DFT results

r²SCAN+rVV10//rev-vdW-DF2 gives the reaction Ru(CH2C(CH)CH2)(CO)3* → Ru(CO)3* + CH2C(CH)CH2* on Ru(10-15) (remark: this method puts whole depositions too far uphill) a reaction energy relative to isolated adsorbed species, without coadsorbate interactions of -0.61 eV.
RPBE-D3//r²SCAN+rVV10 gives SF4 on a Si(100)-(2×1) slab whose dimer atoms each carry one H (adsorbed as the whole molecule, 0.85 per square nanometre) (remark: not checked against measurements; at best metastable, as a reacted form is lower in r2SCAN+rVV10) an electronic adsorption energy ΔE_ads, exothermic negative of -0.20 eV.
r²SCAN gives hydrogen interstitial defect in amorphous In-Ga-Zn oxide of metal composition In:Ga:Zn = 2:1:2 (structure 7, 161 atoms per cell, E_F = E_C, μ = ½E(H2)) (remark: a learned potential made the glass; the activation energy is too high, to judge by measurements) an E_f + E_m (lowest formation energy, long-range migration barrier), q = +1 of -0.16 eV.
RPBE//rev-vdW-DF2 gives CH2CHC(O)CHCC(a) → CHCHC(O)CHCC(a) + H(a) on the Rh(211) facet (remark: not checked against measurements) a reaction energy relative to isolated adsorbed species, without coadsorbate interactions of 0.13 eV.
r²SCAN on r²SCAN+rVV10 geometries gives a C atom (bonded to 3 H and B; one of 3 alike) of intact adsorbed BMe3 on hydroxylated α-Al2O3(0001), with 15.3 bridging OH per nm² (coverage 0.73 per nm²) a Bader atomic charge q(C) in the electronic ground state of -0.61 e, a Bader atomic charge q(C) in the core-hole final state, hole charge counted of -1.33 e, a Bader electron gain ΔN of the adsorbate in response to core ionization (overestimates the transferred charge) of 0.10 and a highest minus lowest initial-state C 1s core-level shift (CLS) among like atoms of 0.11 eV.
HSE06-D3(BJ)//r²SCAN+rVV10 predicts that the reaction [C4H4N]* + Hf(NMe2)4 → NMe2* + [C4H4N]Hf(NMe2)3 (Hf(NMe2)4 = tetrakis(dimethylamido)hafnium) at a full inhibitor layer of pyrrole (bound by pyrrole + OH* → C4H4N* + H2O; 3.3 per nm²) on a-HfO2 (6.7 OH/nm²) (in-plane cell area 1.19 nm²) (remark: not checked against measurements; from a constrained structure, not a true saddle; one patch of a glass that a learned potential made; the constraint may raise the top) has a transition-state energy relative to the separated reactants of 0.42 eV and a surface reaction barrier starting from the adsorbed state of 1.52 eV.
HSE06 (relaxed in HSE06) + transition-state theory with r²SCAN prefactors gives an O vacancy in amorphous Ga-Zn oxide (Ga:Zn = 5:1) (174-atom sample no. 6) (remark: a learned potential made the glass; not checked against measurements) a log10 D (cm²/s) at 100 °C, q = +2 of -26.4, a log10 D (cm²/s) at 200 °C, q = +2 of -20.8, a log10 D (cm²/s) at 300 °C, q = +2 of -17.2 and a log10 D (cm²/s) at 400 °C, q = +2 of -14.6.
r²SCAN-D4//ωB97X-D3(BJ) predicts that the gas-phase dissociative electron attachment e⁻ + Fe(C2Me2)(CO)3 → Fe(CO)3⁻ + MeC≡CMe (C2Me2: 2-butyne) (remark: not checked against measurements; the double hybrid and the other functionals disagree; a ground state's spin is unsure) has a thermochemical threshold E_th(0 K) of 0.20 eV.
B3LYP-D4/C-PCM with no outer waters predicts that [RuF2(OH)(H2O)3] dissolved in water (doublet state, octahedral geometry) has a r(O–H) for the most positive H of 0.973 angstrom, a ZPE correction of 244.0 kJ mol⁻¹ and a ruthenium coordination number (CN) of 6.
PBE0-D3(BJ)/SMD//B3LYP-D4 gives the aqueous cleavage of the Si-N bond of SiF3-NHSiH3 (a cluster model of silicon nitride) by NH2O⁻ (3 further explicit waters, etchant at 1 mol/L, associative path) (remark: this method missed its lab check; the change with temperature is unreliable; ωB97M-V's Si-N barriers are far below those from measured etch rates) a log₁₀(k_TST/s⁻¹) per bond (80 °C, [etchant] = 1 M) of 6.4.
r²SCAN+rVV10 predicts that wz-GaN with a cation-site In concentration of 8.33% ((0001) film, +1% epitaxial strain, one Ga44In4N48 SQS supercell, single-domain state) (remark: not checked against measurements) has an elastic constant C11 of 331 GPa, an elastic constant C12 of 120 GPa, an elastic constant C13 of 95 GPa, an elastic constant C33 of 361 GPa and an elastic constant C44 of 93 GPa.
PBE0-D3(BJ)//ωB97X-D3(BJ) gives the gas-phase dissociative electron attachment e⁻ + TiMeF2 → TiF2 + CH3⁻ (remark: not checked against measurements) a thermochemical threshold E_th(0 K) of 2.79 eV.
HSE gives Fe on Si's site in beta-Si3N4 (P63/m) (charge 0, spin 2, about Cs symmetry, nucleus: Si with 4 N at 1.71 to 1.74 Å, 3.08 Å from the atom with the most spin, mean of 6 alike) (remark: the ground state is unsure; the isotropic part lacks core polarization) a Si-29 contact hyperfine constant of -3.60 MHz and an axial component b of the ²⁹Si hyperfine tensor (A∥ = a + 2b) of -0.66 MHz.
r²SCAN+rVV10 gives AlEt3 adsorbed on Mo(110), with half a layer of O in threefold hollows (2×1) (coverage 0.89 per nm², intact) (remark: at best metastable, as a reacted form is lower in r2SCAN+rVV10) an adsorption-induced deformation energy of the surface of 0.49 eV, an energy cost of distorting the adsorbate from its free geometry to its adsorbed geometry of 1.04 eV, an interaction energy of the deformed adsorbate and surface of -3.35 eV and a ΔE_c,nl on adsorption (nonlocal dispersion term) of -0.79 eV.
DD-r²SCAN gives the H_{i} defect in zircon (ZrSiO4) (minimum-energy configuration at every charge state) (remark: not checked against measurements) a lowest eigenvalue of the elastic dipole tensor in charge state +1, with the Fermi level at the VBM (positive for lattice expansion) of -0.3 eV, an elastic dipole P_mid (intermediate eigenvalue, positive for outward expansion of the crystal), charge +1, E_F = VBM of 2.3 eV and a largest eigenvalue of the defect force-dipole tensor at charge +1, with the Fermi level at the valence band edge (positive when the defect expands the lattice) of 6.1 eV.
ωB97M-V/SMD//B3LYP-D4 with 12 explicit outer waters and a learned potential's vibrations gives the aqueous conversion of [Ni(C3H5O3)(H2O)4]⁺ (octahedral, triplet, ligand bound by 1 alcohol OH and 1 carboxyl O, protonated at coordinated alcohol O) to [Ni(C3H5O3)(H2O)5]⁺ (octahedral, triplet, ligand bound by 1 carboxyl O, protonated at alcohol O) (balanced by liquid water; ligand, in any protonation state: L-lactate) (remark: not checked against measurements; unsure by about 10 kJ/mol) a Gibbs energy change under standard-state conditions at 25 °C of 21.0 kJ mol⁻¹.
r²SCAN + Boltzmann transport gives LiRhAl2 (Fm-3m, no. 225) (remark: this method missed its lab check) a carrier mean free path of the electrons at 295 K, as the ρλ product over the electron-phonon resistivity of 9.77 nm and an electronic mean free path at 295 K, weighted by contribution to the current of 10.6 nm.
PBEsol + Boltzmann transport with a constant relaxation time gives RhSn2 (Cmce, no. 64) (r2SCAN-optimized geometry with lattice parameters b < c < a) (remark: the same calculation in r2SCAN missed its lab check on Hall coefficients for a constant mean free path; so anisotropic that a polycrystal's value can lie far from the mean) an ordinary Hall effect (OHE) coefficient in a weak a-axis magnetic field at 295 K (negative for electrons) of -1.70 ×10⁻¹⁰ m³/C, an ordinary low-field Hall coefficient R_H for B ∥ b at 295 K (negative for electrons) of 6.88 ×10⁻¹⁰ m³/C, an ordinary weak-field Hall coefficient at 295 K with the field along the c axis (negative for electron-like carriers) of 5.16 ×10⁻¹⁰ m³/C and a directional mean of the ordinary Hall coefficient for ω_cτ ≪ 1 at 295 K (R_H < 0 for electrons) of 3.45 ×10⁻¹⁰ m³/C.
PBE0-D3(BJ)/SMD//B3LYP-D4 predicts that the aqueous cleavage of the Si-C bond of Si(OH)3-CH=CH2 (a cluster model of a low-k film, as made or after a plasma) by F⁻ (3 further explicit waters, etchant at 1 mol/L, associative path) (remark: this method missed its lab check; the change with temperature is unreliable) has a log₁₀(k_TST/s⁻¹) per bond (80 °C, [etchant] = 1 M) of -9.6.
LC-ωPBE-D3(BJ)/SMD//B3LYP-D4 gives the aqueous cleavage of the Si-N bond of Si(NH2)3-N(SiH3)2 (a cluster model of silicon nitride) by water (helped by H2PO4⁻) (3 further explicit waters, etchant at 1 mol/L, associative path) (remark: this method missed its lab check) a free energy of the pre-reaction complex with respect to the isolated reactants at 25 °C of 16.8 kJ mol⁻¹, a Gibbs energy of activation Δ‡G for TS1 measured from the isolated reactants (formation of the Si-O bond, 25 °C) of 45.2 kJ mol⁻¹, a free energy of intermediate 1 (adduct) at 25 °C with respect to the separated reactants of 8.6 kJ mol⁻¹, a G_rel of intermediate 2 (adduct, 25 °C, reference: reactants at infinite separation) of -3.8 kJ mol⁻¹, a ΔG(separated reactants → H-transfer TS3) at 25 °C of 15.8 kJ mol⁻¹ and a Gibbs free energy of the third intermediate (adduct) relative to the separated reactants at 25 °C of 14.7 kJ mol⁻¹.
ωB97M-V//ωB97X-D3(BJ) gives gaseous SnBr⁻ (triplet, anion of: tin monobromide) (remark: the singlet is spin-contaminated, so the true gap is probably about twice this) a singlet–triplet electronic energy gap (E_S − E_T) of 0.19 eV.
HSE predicts that Mg on Hf's site in a stack of amorphous HfO2 between TiN(001) electrodes with 5.2 more O per nm² (3.1 Å from the electrode's outer plane at interface 1, in the amorphous HfO2, at a site bonded to 1 N + 7 O, 8.6×10¹³ per cm²) (remark: one site in one model; includes a wider rearrangement of the stack; only its sign was checked against measurements) has a change in electron barrier height, ΔΦ_B,n (positive = higher EWF) of 0.13 eV.
ωB97M-V//r²SCAN+rVV10 predicts that the reaction OctSH → C8H17S* + H* (by S-H scission, opening one of the surface's Si-O bonds; OctSH = 1-octanethiol) on methylated amorphous SiO2 with 2.8 Si-CH3/nm² and 1.4 OH/nm² (model of SiOCH) (in-plane cell area 2.90 nm²) (remark: r2SCAN+rVV10 missed its lab check on barriers; one patch of a glass that a learned potential made; the slab may have a lower form) has a surface reaction barrier starting from the adsorbed state of 1.60 eV and a transition-state energy relative to the separated reactants of 0.68 eV.
r²SCAN+rVV10 gives polar orthorhombic (Pca21) ZrO2 with Ge on 6.25% of the cation sites ((111) thin film under 0% epitaxial strain, equal biaxial, one Zr30Ge2O64 SQS supercell, single-domain, Cartesian 1 along the longest lattice vector of the polar cell, 3 along +P with fluorite as the zero of polarization) (remark: not checked against measurements) an out-of-plane d33,f of a substrate-clamped film of -3.76 pm/V.